Computed values

Cd29In2Se24S8 (P-42m) was studied in r2SCAN+rVV10, where its density equals 5.36 g/cm³, its energy above competing phases equals 28 meV/atom and its cohesive energy equals 2.83 eV/atom.
Ni2GaGe (P21) was studied in r²SCAN, where its density equals 8.71 g/cm³, its cohesive energy equals 4.28 eV/atom and its states at Fermi level equals 0.418 per eV per atom.
Within r²SCAN, Cs2F24K6Rb6Si4Te3 (I4mm, #107) is found to have a density of 3.24 g/cm³, an energy above competing phases of 4 meV/atom and a cohesive energy of 4.26 eV/atom.
Within r²SCAN, Ga17Ru6Sc6 (Fm-3m, #225) is found to have a density of 7.20 g/cm³, an energy above competing phases of 27 meV/atom, a cohesive energy of 4.39 eV/atom and a states at Fermi level of 0.34 per eV per atom.
Within r2SCAN+rVV10, F2HfO4Y2 (P-3m1, #164) is found to have a density of 6.94 g/cm³, an energy above competing phases of 59 meV/atom and a cohesive energy of 7.25 eV/atom.
Within r2SCAN+rVV10, NaMo3Te3 (P63/m) is found to have a density of 6.76 g/cm³, an energy above competing phases of -62 meV/atom and a cohesive energy of 4.29 eV/atom.
Within revTPSS, Ca2GaHg (Pmc21, #26) is found to have a density of 5.47 g/cm³ and a states at Fermi level of 0.58 per eV per atom.
HHf12Mo4N24Sc7Ti (P1, #1) (spin-restricted) was studied in r²SCAN, where its density equals 9.92 g/cm³, its cohesive energy equals 6.82 eV/atom and its states at Fermi level equals 0.019 per eV per atom.